PBE+D3(BJ) run on ordered GaSe0.75S0.25 [P3m1, No. 156], P_Se (site 2 of 3), substitution level 1/12 finished: substitution energy = 1.51 eV
GGA-PBEsol run on CuF4In [C2/m, No. 12], Sn_In, substitution level 1/5 finished: substitution energy = 0.08 eV
r²SCAN run on tetragonal ZrOS [P4/nmm], Lu substituting for Zr, 1 in 8 finished: substitution energy = 0.71 eV
GGA-PBE run on brookite (O2Ti), Zr_Ti, substitution level 1/16 finished: substitution energy = -0.83 eV
PBE+D3 run on ordered Cd0.75Hg0.25Se [P3m1, No. 156], Au_Cd (site 1 of 3), substitution level 1/12 (remark: doubtful: it includes the strain energy of another functional's geometry) finished: substitution energy = 2.35 eV
PET-OMat-S (machine-learned potential) run on Al3Ru2 [I4/mmm, No. 139], Pb_Al (next to 9 Al and 5 Ru), substitution level 1/15 finished: substitution energy = 2.85 eV
LDA run on GeSb2SeTe3 [R3m, No. 160], As_Se, -1.5% biaxial strain in the (0001) plane (indexed on the ordered cell), 1 in 4 (remark: doubtful: it includes the strain energy of another functional's geometry) finished: substitution energy = 0.52 eV
GGA-PBEsol run on aurostibite (AuSb2), As_Sb, substitution level 1/16 (remark: doubtful: it includes the strain energy of another functional's geometry) finished: substitution energy = 0.20 eV
MACE-MPA-0 (machine-learned potential) run on C11b Si2W, Ni_Si, substitution level 1/18 finished: substitution energy = 0.79 eV
MACE-MPA-0 (machine-learned potential) run on MnBi2Se4 [P-1], Sn substituting for Bi (7-fold site), 1 in 8 (remark: not the ground state) finished: substitution energy = -0.28 eV
r²SCAN+D3(BJ) run on ordered MoS0.5Se1.5 [P3m1, No. 156], N_S, substitution level 1/4 finished: substitution energy = 1.88 eV
MACE-MPA-0 (machine-learned potential) run on ordered AlSe0.625S0.375 [Pm, No. 6], Sn_Al (site 7 of 8), substitution level 1/16 (remark: doubtful: it includes the strain energy of another functional's geometry) finished: substitution energy = 0.91 eV
r²SCAN run on rock-salt NPa, Y_Pa, substitution level 1/27 finished: substitution energy = -0.28 eV
GGA-PBE run on ordered Ga0.5Al0.5N [Pmc2_1, No. 26], Sn_Ga, substitution level 1/8 (remark: doubtful: it includes the strain energy of another functional's geometry) finished: substitution energy = 3.26 eV
r²SCAN run on B6Th [Pm-3m, No. 221], La_Th, substitution level 1/4 (remark: doubtful) finished: substitution energy = -0.70 eV
GGA-PBEsol run on InNaS2 [R-3m, No. 166], As_S, substitution level 1/14 finished: substitution energy = 2.67 eV
rSCAN run on ordered InP0.75As0.25 [Pm, No. 6], N_P (site 3 of 3), substitution level 1/12 (remark: doubtful: it includes the strain energy of another functional's geometry) finished: substitution energy = 1.31 eV
LDA run on ordered SnS1.5Se0.5 [Imm2, No. 44], As_Se, substitution level 1/4 (remark: doubtful: it includes the strain energy of another functional's geometry) finished: substitution energy = 1.56 eV
GGA-PBE run on 2H-AlAuO2 [P6_3/mmc, No. 194], Cd_Al, substitution level 1/8 finished: substitution energy = 6.38 eV
r²SCAN run on NaBiTi2O6 [R3], Sb substituting for Ti (3-fold site), 1 in 8 (remark: doubtful) finished: substitution energy = 6.88 eV
GGA-PBEsol run on In3P2Sb [P3m1, No. 156], Si_Sb, substitution level 1/4 finished: substitution energy = 0.57 eV
r²SCAN+D3(BJ) run on MoSe3TeW [P3m1, No. 156], Ta_W, substitution level 1/4 finished: substitution energy = -0.70 eV
AM05 run on ilmenite-type MgGeO3 [R-3], Ag substituting for Mg, 1 in 8 (remark: doubtful: it includes the strain energy of another functional's geometry) finished: substitution energy = 6.76 eV
GGA-PBE run on AlV3 [Pm-3n, No. 223], Si_Al, substitution level 1/8 finished: substitution energy = -1.27 eV
r²SCAN run on Au3Ag3Sn2 [Amm2], Ni substituting for Au (site 2 of 2), 1 in 12 (remark: doubtful: it includes the strain energy of another functional's geometry) finished: substitution energy = 0.39 eV
WC run on Mo2S3Se3W [Cm, No. 8], Br_Se (next to 3 Mo), substitution level 1/9 (remark: doubtful: it includes the strain energy of another functional's geometry) finished: substitution energy = 0.98 eV
r²SCAN run on Cu3Se2 [Cmm2, No. 35], I_Se (8-fold site), substitution level 1/12 (remark: doubtful: it includes the strain energy of another functional's geometry) finished: substitution energy = 0.35 eV
r²SCAN run on orthorhombic TiNiSi [Pnma], Sn substituting for Si, 1 in 8 (remark: doubtful: it includes the strain energy of another functional's geometry) finished: substitution energy = 2.03 eV
PET-OMAD-S (machine-learned potential) run on MoN3Nb2 [P-6m2, No. 187], C_N (next to 3 Mo and 3 Nb), substitution level 1/12 finished: substitution energy = 0.85 eV
GGA-PBE run on Mn3PdTe4 [C2/m, No. 12], Ni_Mn (next to 2 Mn and 6 Te), substitution level 1/12 finished: substitution energy = 0.13 eV
PBE+rVV10L run on Ge3N8Si2Ti [Pm, No. 6], C_N (site 2 of 8), substitution level 1/24 (remark: doubtful: it includes the strain energy of another functional's geometry) finished: substitution energy = 3.36 eV
GGA-PBE run on antifluorite GeMg2 [Fm-3m, No. 225], In_Mg, substitution level 1/16 (remark: doubtful) finished: substitution energy = 0.83 eV